{"compound": "low-density amorphous InGaZnO4 (5.24 g/cm³)", "system": "O atom (bonded to 1 Ga and 2 Zn; 3.61 Å from the defect) at an O vacancy holding two H (charge +2; as one H on metal and a hydroxyl; the missing O was bonded to 1 In, 1 Ga and 1 Zn; nearest metals Ga at 1.6 Å, Zn at 2.0 Å, Zn at 3.0 Å, In at 3.0 Å and In at 3.6 Å)", "method": "r2SCAN meta-GGA", "remark": "not checked against measurements; a learned potential made the glass; without the cell's charged background, about 0.2 eV higher per unit of positive charge; with the core hole its sign may differ", "initial-state chemical shift of the O 1s binding energy from its mean in the defect-free film [eV]": -0.30, "initial-state O 1s core-level shift (CLS) from the same atom's binding energy in the pristine structure [eV]": 0.07}